Simulation summary

compound & symmetry & system & theory & remark & d_min(Rh–Sb), q = 0 [angstrom] & off-center displacement of Rh (charge state 0) [angstrom] & d_min(Rh–Sb), q = -1 [angstrom] & off-center displacement of Rh (charge state -1) [angstrom] & d_min(Rh–Sb), q = -2 [angstrom] & off-center displacement of Rh (charge state -2) [angstrom] \\
\hline
GaAlSb2 & P-4m2, No. 115 & Rh_Al center, ordered alloy & r2SCAN+rVV10 & this charge state isn't settled & 2.54 & 0.24 & 2.53 & 0.16 & 2.54 & 0.15 \\